interstitial H near the SiO₂/Si₀.₇₅Ge₀.₂₅(001) interface, with the Si₀.₇₅Ge₀.₂₅ strained to Si, 0.9 Å deep in Si₀.₇₅Ge₀.₂₅ from interface 2, bonded to 2 Si in the +1 charge state and to 1 Si in the -1 state by TASK (remark: one site in one model; shallow levels aren't counted) → stable charge with the Fermi level at the VBM of Si0.75Ge0.25 1 e, stable charge with the Fermi level at the CBM of Si0.75Ge0.25 -1 e